DFT results

formula; symmetry; theory; lowest Γ-point phonon frequency excluding acoustic modes (imaginary reported as negative) [cm⁻¹]
tetragonal AgLi3O3; P42/mnm; LDA+U; 83.86